Compound & Space group & Theory & Result \\
\hline
RbBiHgI6 & P312, #149 & r²SCAN+rVV10 & nearest neighbours (Hg–I) 3.02 Å; nearest neighbours (Bi–I) 3.09 Å; nearest neighbours (Rb–I) 3.58 Å \\
Ca2Pd2Cu & C2/c & DFT (r2SCAN) & nearest neighbours (Pd–Cu) 2.55 Å; nearest neighbours (Ca–Pd) 2.96 Å \\
La2CrGa6 & Fm-3m, #225 & DFT (r2SCAN) & nearest neighbours (Cr–Ga) 2.63 Å; nearest neighbours (La–Ga) 3.23 Å \\
NiGa5 & I4/mcm, #140 & DFT (r2SCAN) & nearest neighbours (Ni–Ga) 2.40 Å \\
LiSrScBr6 & P-31c & r²SCAN+rVV10 & nearest neighbours (Sc–Br) 2.65 Å; nearest neighbours (Li–Br) 2.70 Å; nearest neighbours (Sr–Br) 3.04 Å \\
BaPtCuSb2 & P4/nmm & DFT (r2SCAN) & nearest neighbours (Pt–Sb) 2.70 Å; nearest neighbours (Cu–Sb) 2.73 Å; nearest neighbours (Ba–Cu) 3.52 Å \\
NaCuPaS3 & Cmcm, #63 & DFT (r2SCAN) & nearest neighbours (Cu–S) 2.29 Å; nearest neighbours (Pa–S) 2.74 Å; nearest neighbours (Na–S) 2.97 Å \\
Mg2RhGa8 & P4/mmm, #123 & DFT (r2SCAN) & nearest neighbours (Rh–Ga) 2.52 Å; nearest neighbours (Ga–Ga) 2.85 Å; nearest neighbours (Mg–Ga) 2.90 Å \\
Sr2Sc2Sn2O & I4/mmm, #139 & DFT (r2SCAN) & nearest neighbours (Sc–O) 2.28 Å; nearest neighbours (Sr–O) 2.87 Å; nearest neighbours (Sc–Sn) 3.07 Å \\
Sr3Ag2O4Br2 & I4/mmm & r²SCAN+rVV10 & nearest neighbours (Ag–O) 2.10 Å; nearest neighbours (Sr–O) 2.66 Å; nearest neighbours (Ag–Br) 3.08 Å \\
AlTi3N4 & Pm-3m, #221 & DFT (r2SCAN) & nearest neighbours (Al–N) 2.10 Å; nearest neighbours (Ti–N) 2.10 Å \\
K2BaI4 & C2/m, #12 & r²SCAN+rVV10 & nearest neighbours (Ba–I) 3.37 Å; nearest neighbours (K–I) 3.41 Å \\
K2MnInBr6 & P-1, #2 & r²SCAN+U+rVV10 & nearest neighbours (Mn–Br) 2.54 Å; nearest neighbours (In–Br) 2.67 Å; nearest neighbours (K–Br) 3.14 Å \\
Po2Se3S & C2/m, #12 & r²SCAN+rVV10 & nearest neighbours (Po–S) 2.75 Å; nearest neighbours (Po–Se) 2.86 Å \\
SrAg2GeSe2S2 & C2, #5 & DFT (r2SCAN) & nearest neighbours (Ge–S) 2.22 Å; nearest neighbours (Ge–Se) 2.36 Å; nearest neighbours (Ag–S) 2.49 Å; nearest neighbours (Sr–Se) 3.22 Å \\
C14H12Cl2Te2 & C2/c, #15 & r²SCAN+rVV10 & nearest neighbours (C–H) 1.08 Å; nearest neighbours (C–C) 1.39 Å; nearest neighbours (C–Cl) 1.83 Å; nearest neighbours (C–Te) 2.13 Å \\
K3Cr(OH)6 & R-3c, #167 & r²SCAN+U & nearest neighbours (O–H) 0.96 Å; nearest neighbours (Cr–O) 2.02 Å; nearest neighbours (K–O) 2.71 Å \\
SrAu2Al4 & Pnma, #62 & DFT (r2SCAN) & nearest neighbours (Au–Al) 2.52 Å; nearest neighbours (Sr–Al) 3.35 Å \\
Ca5Ta4O15 & P-3m1 & DFT (r2SCAN) & nearest neighbours (Ta–O) 1.87 Å; nearest neighbours (Ca–O) 2.32 Å \\
Cu3CoO6 & Cmmm, #65 & r²SCAN+U & nearest neighbours (Cu–O) 1.80 Å; nearest neighbours (Co–O) 1.96 Å \\
PtGa & Pnma, #62 & DFT (r2SCAN) & nearest neighbours (Pt–Ga) 2.55 Å \\
Mg2RhAg & Fm-3m, #225 & DFT (r2SCAN) & nearest neighbours (Mg–Ag) 2.75 Å; nearest neighbours (Mg–Rh) 2.75 Å \\
Ba2Sr7 & P-31m, #162 & DFT (r2SCAN) & nearest neighbours (Sr–Sr) 4.33 Å; nearest neighbours (Ba–Ba) 4.36 Å; nearest neighbours (Ba–Sr) 4.36 Å \\
Y2CoNi3As4 & P-4m2, #115 & DFT (r2SCAN) & nearest neighbours (Ni–As) 2.32 Å; nearest neighbours (Co–As) 2.41 Å; nearest neighbours (Y–As) 3.09 Å \\